tetragonal PbTiO3, vanadium dopant on a titanium site by r2SCAN meta-GGA -> unpaired electrons (charge +1) 0.0, unpaired electrons (charge 0) 1, local moment on the V atom (charge 0, in its PAW sphere) 0.94 μB
ferroelectric orthorhombic HfO2, iridium dopant on a hafnium site (Ir_Hf) by r2SCAN meta-GGA (remark: the spin is unsure) -> unpaired electrons (charge -5) 0.0
α-GeSe (Pnma), vanadium dopant on a germanium site by r2SCAN+rVV10 -> unpaired electrons (charge 0) 3, unpaired electrons (charge -2) 3, local moment on the V atom (charge 0, in its PAW sphere) 2.52 μB, local moment on the V atom (charge -2, in its PAW sphere) 2.39 μB
Ge4SeS3 (P-1), W on Ge's site, an ordered alloy, on the 2i site with 3 S neighbours at a mean 2.44 Å by r2SCAN+rVV10 (remark: the spin is unsure) -> unpaired electrons (charge +1) 3, unpaired electrons (charge 0) 2, unpaired electrons (charge -1) 1, unpaired electrons (charge -2) 0.0, local moment on the W atom (charge +1, in its PAW sphere) 2.18 μB, local moment on the W atom (charge 0, in its PAW sphere) 1.54 μB
zincblende CdS (F-43m), interstitial iron (Fe_i) by r2SCAN meta-GGA (remark: a lower state may be missing) -> unpaired electrons (charge +3) 5, unpaired electrons (charge +2) 4, unpaired electrons (charge +1) 3, local moment on the Fe atom (charge +3, in its PAW sphere) 3.69 μB, local moment on the Fe atom (charge +2, in its PAW sphere) 3.38 μB, local moment on the Fe atom (charge +1, in its PAW sphere) 2.88 μB
HfZrO4 (P21), Ta on Zr's site, an ordered alloy by r2SCAN meta-GGA (remark: the spin is unsure) -> unpaired electrons (charge -3) 0.0
cubic La2O3 (Ia-3), boron dopant on an oxygen site (B_O) by r2SCAN meta-GGA -> unpaired electrons (charge -2) 1, unpaired electrons (charge -3) 0.0, local moment on the B atom (charge +4, in its PAW sphere) 0.00 μB, local moment on the B atom (charge +2, in its PAW sphere) 0.01 μB, local moment on the B atom (charge 0, in its PAW sphere) 0.20 μB, local moment on the B atom (charge -2, in its PAW sphere) 0.27 μB
cubic Sc2O3, iron dopant on a scandium site (Fe_Sc), lattice site of multiplicity 8 and Wyckoff letter a, bonded to 6 O, bond lengths averaging 2.12 Å by r2SCAN meta-GGA -> unpaired electrons (charge +2) 3, unpaired electrons (charge +1) 4, unpaired electrons (charge 0) 5, unpaired electrons (charge -1) 4, unpaired electrons (charge -2) 3, local moment on the Fe atom (charge +2, in its PAW sphere) 2.70 μB